Calculated properties

Compound, Symmetry, Method, B0 [GPa]
Li₃Cd, No. 225, DFT-PBEsol, 25